{"formula": "Pb3CdS2Se2", "sg": "R-3m", "case": "(11-20) surface, 6.2 Å film", "xc": "HSE06", "ionisation energy [eV]": 5.18}
{"formula": "orthorhombic Mg3S2Se (010)", "sg": "No. 71", "case": "slab thickness = 5.3 Å", "xc": "TASK", "ionisation energy [eV]": 5.40}
{"formula": "monoclinic HgZn4S3Te2 (010)", "sg": "No. 8", "case": "slab thickness = 8.1 Å", "xc": "HISS", "ionisation energy [eV]": 6.43}
{"formula": "orthorhombic Y3Sc2InN6 (010)", "sg": "No. 65", "case": "slab thickness = 21.3 Å", "xc": "HSE06", "ionisation energy [eV]": 3.91}
{"formula": "tetragonal Rb2MgCl2I2 (100)", "sg": "No. 139", "case": "slab thickness = 7.6 Å", "xc": "PBEsol", "ionisation energy [eV]": 5.25}
{"formula": "orthorhombic La2SnO5 (100)", "sg": "No. 55", "case": "slab thickness = 9.8 Å", "xc": "r2SCAN+rVV10", "ionisation energy [eV]": 5.99}
{"formula": "rhombohedral ZrTeHI", "sg": "No. 160", "case": "isolated sheet, 2-layer", "xc": "rVV10", "remark": "doubtful", "ionisation energy [eV]": 3.62}
{"formula": "tetragonal FrNaH2 (100)", "sg": "No. 129", "case": "slab thickness = 9.0 Å", "xc": "r2SCAN+SOC", "ionisation energy [eV]": 3.79}
{"formula": "YAlO3", "sg": "Pnma", "case": "(001) surface, 7.7 Å film", "xc": "r2SCAN", "ionisation energy [eV]": 6.51}
{"formula": "rhombohedral HgInPSe (11-20)", "sg": "No. 160", "case": "slab thickness = 12.6 Å", "xc": "PBEsol", "ionisation energy [eV]": 5.30}
{"formula": "orthorhombic PbO", "sg": "No. 62", "case": "isolated sheet, 1 ML", "xc": "vdW-DF", "ionisation energy [eV]": 4.39}
{"formula": "orthorhombic Ga3NPAs (100)", "sg": "No. 44", "case": "slab thickness = 7.4 Å", "xc": "MS2", "ionisation energy [eV]": 4.88}
{"formula": "tetragonal Zn5SSe2Te2 (100)", "sg": "No. 119", "case": "slab thickness = 6.1 Å", "xc": "HSE06", "ionisation energy [eV]": 5.69}
{"formula": "V2TiO5", "sg": "Cmcm", "case": "(010) surface, 9.6 Å film", "xc": "HSE12", "ionisation energy [eV]": 6.20}
{"formula": "monoclinic ZrF4 (001)", "sg": "No. 14", "case": "slab thickness = 15.3 Å", "xc": "WC", "ionisation energy [eV]": 9.61}
{"formula": "monoclinic Ga2Si2O7 (110)", "sg": "No. 12", "case": "slab thickness = 4.8 Å", "xc": "HSE06", "ionisation energy [eV]": 8.96}